DFT results

HSE06-D3(BJ)//r²SCAN+rVV10 predicts that the reaction O-H* + SiMe3(NMe2) → O-SiMe3* + HNMe2 (SiMe3(NMe2) = (dimethylamino)trimethylsilane) on GaN(0001) with 0.75 ML OH + 0.25 ML H$_{2}$O on the surface Ga atoms (in-plane cell area 1.05 nm²) (remark: r2SCAN+rVV10 missed its lab check on barriers; the polar slab has an unscreened field; the saddle may be that of another motion; the slab has a lower form) has a surface reaction barrier starting from the adsorbed state of 1.36 eV and a transition-state energy relative to the separated reactants of 0.69 eV.
optB88-vdW//rev-vdW-DF2 gives the reaction AlH(Me-amd)* → Al(Me-amd)* + H* on Rh(111) (Me-amd: N,N'-dimethylacetamidinate) (remark: the same calculation in rev-vdW-DF2 missed its lab check) an energy barrier for the surface reaction from the adsorbed initial state of 0.07 eV.
HSE06 + one-dimensional multiphonon theory predicts that P on Si's site in α-quartz SiO2 (space group P3221) (net spin 1 μB at charge 0 and 0 μB at charge -1, in a metastable form at charge 0) (remark: one charge is never the lowest (negative U); one vibration describes it poorly; such values missed their lab check badly, and real capture can be far faster) has a direct MPE electron capture cross section at 300 K (initial charge 0) of 4.2e-14 cm², a direct MPE electron capture cross section at 150 K (initial charge 0) of 6.1e-14 cm², a direct MPE electron capture cross section at 450 K (initial charge 0) of 3.2e-14 cm², a direct multiphonon electron capture coefficient at 300 K for the defect in charge state 0 of 7e-07 cm³/s and an apparent activation energy for thermally activated electron capture, from σ$_{n}$(T) near 300 K, capture at charge 0 of -0.02 eV.
LDA gives vacancy-compensated Sc-doped ZrO$_{2}$ (monoclinic, P21/c) with 18.8% Sc on cation sites and 4.69% vacancies on O sites (σ = 0, single SQS configuration, Zr$_{26}$Sc$_{6}$O$_{61}$) (remark: not checked against measurements) a ⟨ε$_{∞}$⟩ of 5.09.
LAK on r²SCAN geometries predicts that an In atom (neighbours O at 2.14, 2.15, 2.18, 2.33 and 2.54 Å; nearest metal Zn at 2.99 Å; 2.01 Å from the defect) with the most spin in its sphere at an O vacancy (charge +1; the missing O was bonded to 2 In and 1 Zn; nearest metals In at 2.0 Å, In at 2.0 Å, Zn at 2.2 Å, Zn at 3.1 Å and Ga at 3.1 Å) in low-density amorphous structure of InGaZnO$_{4}$ at 5.24 grams per cubic centimetre (remark: a learned potential made the glass; this form is never the stable one in HSE06) has a s-channel spin population in the atom's projector augmented-wave sphere of 0.109 electrons, an α minus β p-electron population in the atom's PAW sphere of 0.063 electrons and a local d spin magnetization in the PAW sphere of 0.005 electrons.
r²SCAN+rVV10 gives K adatom on a free-standing 1H-WSe$_{2}$ monolayer with a nearest-neighbour Se divacancy in the top layer (as-landed position, atom supplied from below) (remark: this method missed its lab check) a height above the mid-plane of the sheet of -4.23 Å.
r²SCAN-D4//ωB97X-D3(BJ) predicts that gaseous LuCl3 (name: lutetium trichloride) (remark: not checked against measurements) has an ionisation energy (vertical) of 10.70 eV, an adiabatic IE of 10.51 eV, an electron affinity at the fixed neutral geometry of 1.56 eV, an EA_ad of 1.61 eV and a VDE of the anion of 1.81 eV.
optB86b-vdW gives a 5-layer-thick WSe$_{2}$ nanosheet stacked as AbA BcB CaC AbA BcB (stacking written from the bottom layer up, anion sites capitalized) (remark: not checked against measurements) a lattice constant (fixed at the monolayer value) of 3.297 Å, an E$_{b}$ per interface of 24.83 meV/Å^2, an electrostatic potential step Δφ across the slab (vacuum above minus below) of -203.5 mV and a 2D polarization P$_{z}$ (+z upward, normal to the layers) of -1.802 pC/m.
PBEsol ΔSCF on r²SCAN+rVV10 geometries predicts that a C atom (in C4H14HfN3; bonded to 3 H and N; one of 4 alike) of the adsorbed product of the step N-Hf(NMe2)3* + NH3 → N-Hf(NH2)(NMe2)2* + HNMe2 (earlier: Hf(NMe2)4 binds at N-H and loses NMe2 as HNMe2) on (0001)-oriented β-Si$_{3}$N$_{4}$ with surface concentrations of 6.0 × 10¹⁴ NH$_{2}$/cm² and 6.0 × 10¹⁴ NH/cm² (θ = 0.67 nm⁻²) (remark: its lab check passed, but had no case like this; the product may have lower forms) has a BE(C 1s) relative to E$_{vac}$ of the surface prior to adsorption (single-line experimental calibration) of 289.20 eV.
r2SCAN predicts that N on Si's site next to Se on Si's site in diamond cubic Si (space group Fd-3m) (charge 0, C3v symmetry, local vibrational mode: the only one, 2-fold degenerate) (remark: a nearby empty level may soften the modes too much) has a harmonic wavenumber of 672 1/cm, a harmonic vibrational frequency (64-site supercell, single k-point) of 653 1/cm and a harmonic frequency ω with nitrogen-15 substituted for the defect's nitrogen-14 atom of 654 1/cm.
r²SCAN+rVV10 gives HCl-covered hydroxylated monoclinic HfO$_{2}$($\bar{1}$11) (terminal OH 2.3 nm⁻², bridging OH 2.3 nm⁻², HCl 0.8 nm⁻²) (1.31 nm² slab cell) (remark: from a provisional projection) a H-O ICOHP (avg.), added H attached to 1 O of -8.41 eV and a ⟨ICOBI⟩(H–O), added H, CN_O = 1 of 0.65.
r²SCAN+rVV10 predicts that a free-standing (110) slab of polar orthorhombic (Pca21) Hf$_{0.5}$Zr$_{0.5}$O$_{2}$ with 8 cation layers (polar c axis, alternating Hf and Zr planes, under -3% biaxial strain, clean surfaces) (remark: not checked against measurements; it may have no barrier to the lower form; only metastable; the k-mesh can miss a band edge) has a mean electron affinity χ of the two faces, referenced to the bulk conduction band minimum of 1.48 eV.
ωB97M-V/SMD//B3LYP-D4 gives the aqueous oxidation of the Si-Si bond of SiF3-Si(SiH3)3 (a cluster model of silicon) by H2O2 (3 further explicit waters, etchant at 1 mol/L, multistep oxidation) (remark: this method missed its lab check) a ΔG of the reactant complex vs. separated reactants (25 °C) of 27.8 kJ/mol, a relative Gibbs energy of TS1 (Si-O bond forming and H transfer, 25 °C, separated reactants taken as zero) of 33.5 kJ/mol, a Gibbs free energy change for forming the intermediate adduct from the separated reactants at 25 °C of 27.0 kJ/mol, a G$_{rel}$ of TS2 (Si–O formation + Si–Si scission + O–O scission + H transfer, 25 °C, zero at isolated reactants) of 55.9 kJ/mol and a free energy of the product complex with respect to the isolated reactants at 25 °C of -490.7 kJ/mol.
LAK gives N substituting for O in a stack of orthorhombic Hf$_{0.5}$Zr$_{0.5}$O$_{2}$ sandwiched between TiN(111) electrodes (N = 6.3×10¹³ cm⁻², 1.1 Å from the electrode's outermost plane at interface 1, site with 3 Ti and 1 Zr bonds) (remark: one site in one model) a Bader charge transfer from defect to electrode, in electrons gained by the electrode of -0.14 and a q$_{B}$(N), the net Bader charge of -1.72 e.
r2SCAN gives an O atom (bonded to 2 In and 2 Zn; 2.66 Å from the defect) at an O vacancy (charge 0; the missing O was bonded to 3 In and 1 Zn; nearest metals In at 1.8 Å, Zn at 1.8 Å, In at 2.2 Å, In at 2.9 Å and Zn at 3.7 Å) in amorphous In-Ga-Zn-O (In:Ga:Zn = 1:1:2) (remark: not checked against measurements; a learned potential made the glass; with the core hole its sign may differ) an O 1s XPS binding energy shift (initial-state approximation) referenced to the mean of all O sites in the defect-free film of 0.67 eV and an initial-state contribution to the O 1s binding energy shift, referenced to the same atom with no defect present of 0.42 eV.
optB86b-vdW on r²SCAN geometries predicts that a neutral Ta vacancy in Ta2C (space group P-3m1) (rich limits set by the pure elements or spontaneous vacancies, ignoring other compounds) (remark: not checked against measurements) has a Ta-rich formation energy of 5.49 eV and a C-rich formation energy of 4.50 eV.
transition-state theory on r²SCAN+rVV10 gives (dimethylamino)trimethylsilane adsorbed on bare W(110) (1.13 nm² cell, gas at 10 Pa) a log10 of the equilibrium fractional coverage by the intact molecule at 250 °C, ignoring reactions of -1.9.
transition-state theory on r²SCAN+rVV10 predicts that the reaction Si-O + H2O → Si-OH + H-O of one molecule with one Si-O bond in amorphous SiO$_{2}$ containing one OH for every six silicon atoms (simulated as Si$_{36}$O$_{75}$H$_{6}$) (single reaction site picked for a low TS: breaking bond 1.64 Å, first shell of attacked Si 4 O, first shell of leaving O 2 Si, angle at leaving atom 120°) (remark: not checked against measurements; the glass is a bond-switching model; no tunnelling or back reaction) has a log₁₀ A (pre-exponential factor A in s⁻¹, with zero-point correction, 25 °C) of 13.4, an intrinsic rate constant at 400 °C with the molecule in place at the bond (log10 of the value in s⁻¹) of 5.7, a common logarithm of the rate per bond in s⁻¹ at sorption equilibrium with 1 bar of gas at 400 °C of 2.7, a log₁₀ A (pre-exponential factor A in s⁻¹, with zero-point correction, 400 °C) of 12.4, an intrinsic rate constant at 900 °C with the molecule in place at the bond (log10 of the value in s⁻¹) of 8.2 and a common logarithm of the rate per bond in s⁻¹ at sorption equilibrium with 1 bar of gas at 900 °C of 3.8.
HSE06 gives H interstitial in amorphous In-Ga-Zn-O (In:Ga:Zn = 5:1:6) (model 2 (162 atoms/cell)) (remark: a learned potential made the glass; the activation energy is too high, to judge by measurements) a long-range migration enthalpy E$_{m}$ from the ground-state site, q = +1 of 1.11 eV.
r²SCAN ΔSCF on r²SCAN+rVV10 geometries gives a surface O atom (bonded to H and Zn, and to Al of the adsorbate; donating an H bond to O; 0.6 Å above the adsorbate-free surface's top heavy atom; one of 2 alike) beside reacted AlMe2Cl (split into C2H6Al (on O) and Cl (on Zn)) on hydroxylated wurtzite ZnO(0001), with 5.6 bridging OH per nm² (coverage 0.92 per nm²) (remark: its lab check passed, but had no case like this; the slab has an unscreened polarization field; the slab's own field lowers the top's lines by roughly 0.2 eV against the substrate's; other products may be lower) a BE(O 1s) relative to E$_{vac}$ of the surface prior to adsorption (single-line experimental calibration) of 534.56 eV, an E$_{B}$(O 1s) − E$_{B}$(substrate O 1s) of 1.28 eV and an initial-state component of the O 1s binding energy shift with respect to the substrate line of -0.11 eV.
a collision-limit estimate on CCSD(T)//PBE0-D3(BJ) predicts that the gas-phase reaction BMe2(NHEt) → BMe2 + NHEt (remark: not checked against measurements) has a common logarithm of an upper bound on the high-pressure-limit rate constant in s⁻¹ at 200 °C of -40.5, a common logarithm of an upper bound on the high-pressure-limit rate constant in s⁻¹ at 300 °C of -29.9 and a common logarithm of an upper bound on the high-pressure-limit rate constant in s⁻¹ at 400 °C of -22.5.
HSE06 on r²SCAN geometries predicts that Si$_{3}$Ge:In (P-4m2, 12.5% of Ge sites, [In] = 1.5×10²¹ cm⁻³) (atomically ordered alloy, neutral dopants on a regular lattice, r2SCAN cell of the dopant-free crystal, SOC off) (remark: this method missed its lab check) has a calculated doping-induced band gap change between the host-like band edges of -0.211 eV.
HSE06 predicts that Al on Ti's site in anatase TiO2 (space group I41/amd) (charge +1, spin 1, about Cs symmetry) (remark: a lower, rearranged state exists) has a total spin population on the Al atoms of -0.01 electrons, a total spin population on the O atoms of 2.12 electrons and a total spin population on the Ti atoms of -0.10 electrons.
optB88-vdW//rev-vdW-DF2 predicts that the reaction Ru(acac)2(CO)2* → Ru(acac)2(CO)* + CO* on Ru(0001) precovered with 12.6 Si per nm² (1.59 nm² cell, acac: acetylacetonate) (remark: the same calculation in rev-vdW-DF2 missed its lab check on clean surfaces' barriers; the layer has a lower arrangement that the search missed; the search may have missed a lower arrangement of the layer; DFT didn't follow the whole path) has a transition-state energy relative to the gas-phase reactant of -0.18 eV.
r²SCAN+rVV10 gives Pca2_1 Hf$_{0.5}$Zr$_{0.5}$O$_{2}$:(Y,Ga) with 3.12% Y and 3.12% Ga on the cation sublattice and 1.56% charge-compensating V_O on the O sublattice (σ = 0, single SQS configuration, Hf$_{15}$Zr$_{15}$YGaO$_{63}$) a mass density of 8.054 g/cm^3 and an effective phonon frequency of the polar modes of 297 1/cm.
ωB97M-V//ωB97X-D3(BJ) predicts that the reaction WHCl$_{4}$⁺(g) → WCl$_{4}$⁺(g) + H(g) (remark: not checked against measurements) has a dissociation energy D_0 of 1.76 eV.
r²SCAN+rVV10//rev-vdW-DF2 gives the reaction Al(C2H5)3* + IrCl(CO)3* → Al(C2H5)3Cl* + Ir(CO)3* on Al/Ir-terminated IrAl(110) (remark: the same calculation in rev-vdW-DF2 missed its lab check; a bond is so stretched that an adsorbate may be little more than its pieces; the barrier may be far too high, as the path may not begin at the reactant's lowest pose; no saddle was found on the path) an activation energy along the proposed path, from separately adsorbed reactants of 0.36 eV.
LAK on r²SCAN geometries predicts that InGaZnO4 (R3m) with Al on 4% of the Zn sites (4.9×10²⁰ cm⁻³) (crystal with Ga and Zn in separate layers, periodic array of neutral dopants, at the undoped r2SCAN lattice, no spin-orbit coupling) (remark: not checked against measurements) has a Fermi-surface band velocity as a fraction of the undoped band's, corrected for folding by the dopant superlattice of 1, a Fermi-surface spectral weight of the unfolded band of 99 %, a relative Al weight in the band's Fermi-surface states of 0.2 % and a percentage contribution of the replaced atom to the undoped band at the Fermi level of 0.4 %.
PBE0-D3(BJ)//ωB97X-D3(BJ) gives the gas-phase ion-pair formation e⁻ + IrCp(CO)(N2) → IrCp(N2)⁻ + CO⁺ + e⁻ (remark: not checked against measurements) a thermochemical threshold at 0 K of 15.66 eV.
DD-PBE0 on HSE06 geometries predicts that a divacancy (V2) (V$_\text{Ge}$–V$_\text{Ge}$) in diamond-cubic Ge (at the measured lattice, charge -2, spin 1, about C2h symmetry, nucleus: Ge with 4 Ge at 2.45 to 2.52 Å, 2.52 Å from the atom with the most spin, mean of 4 alike) (remark: the ground state is unsure; probably depends on the cell's size; the isotropic part lacks core polarization) has an isotropic ⁷³Ge hyperfine constant of -5.09 MHz and a ⁷³Ge dipolar hyperfine constant T (A∥ = a$_{iso}$ + 2T) of -0.91 MHz.
PBE0-D3(BJ)/SMD//B3LYP-D4 with 12 explicit outer waters gives the aqueous equilibrium [Ga(C2H8N2)(H2O)4]³⁺ + C2H8N2 ⇌ [Ga(C2H8N2)2(H2O)2]³⁺ + 2 H2O (ligand, in any protonation state: ethylenediamine) (remark: the same calculation in ωB97M-V/SMD missed its lab check; the method's mean absolute error on like measurements is 2.2 log units; a structure keeps a stray imaginary mode) a base-10 logarithm of the binding constant K at 25 °C of 11.1.
r2SCAN predicts that an O atom (bonded to 1 Ga and 3 Zn; 3.51 Å from the defect) at an O vacancy holding one H (charge +1; as H on metal; the missing O was bonded to 1 In, 1 Ga and 1 Zn; nearest metals Zn at 1.7 Å, In at 2.1 Å, Ga at 2.5 Å, Ga at 3.0 Å and Zn at 3.6 Å) in amorphous In-Ga-Zn oxide (In:Ga:Zn = 2:1:1) (remark: not checked against measurements; a learned potential made the glass; includes a lasting rearrangement of the glass; without the cell's charged background, about 0.2 eV higher per unit of positive charge; with the core hole its sign may differ) has an O 1s XPS binding energy shift (initial-state approximation) referenced to the mean of all O sites in the defect-free film of 0.76 eV and an initial-state contribution to the O 1s binding energy shift, referenced to the same atom with no defect present of 0.27 eV.